Calculated properties

CCSD(T) with measured sublimation enthalpies gives the reaction Mo(C6H6)(CO)3(g) → Mo(s) + C6H6(g) + 3 CO(g) a heat of reaction at 298 K (ΔH) of 0.75 eV.
ωB97M(2) with measured sublimation enthalpies predicts that the reaction Ru(cymene)(chd)(g) + 16 (CH3)2NNH2(g) → Ru(s) + 16 CH3NCH2(g) + 16 HCN(g) + 27 H2(g) (chd: 1,3-cyclohexadiene, cymene: p-cymene) (remark: the same calculation in ωB97M-V missed its lab check) has a heat of reaction at 298 K (ΔH) of 22.38 eV.